When a C atom (in C12H33HfN4; bonded to 3 H and N; 2.3 Å above the adsorbate-free surface's top heavy atom; one of 2 alike) of reacted Hf(NEtMe)4 (turned into C12H33HfN4 (with H from the slab, on O)) on OH-terminated α-quartz SiO2(0001) with 9.7 OH nm⁻² as geminal silanols (coverage = 0.70/nm2) is calculated with r²SCAN ΔSCF on r²SCAN+rVV10 geometries (remark: its lab check passed, but had no case like this; other products may be lower), the core-level C 1s binding energy (from the vacuum level of the adsorbate-free surface, calibrated to one measured line) is 290.82 eV.